DFT results

Compound & Symmetry & Functional & Remark & E$_{f}$ [eV atom⁻¹] \\
\hline
CsKScBiTe$_{4}$ & P2/m & PBEsol & - & -0.92 \\
CaRuNiGa$_{2}$ & I$\bar{4}$m2 & r2SCAN & - & -0.43 \\
ordered Sr$_{0.75}$Ca$_{0.25}$Cl$_{2}$ & I4/mmm & LDA & - & -2.88 \\
SrAg$_{2}$Se$_{2}$ & I4/mmm & r2SCAN+D3(BJ) & doubtful: it includes the strain energy of another functional's geometry & -0.95 \\